Computed values

Q: What does RPBE give for a (110) surface slab of HfNiSi (thickness ≈ 10 Å, indices referred to the ordered cell, Pd substituted for the outermost Hf)?
A: The calculated band gap is 0.0 eV.

Q: What does GGA-PBE give for a (110) surface slab of InPbTe₂ (~13 Å thick ({100} of the parent cubic lattice), outermost Pb replaced by Sn)?
A: The work function is 4.4 eV.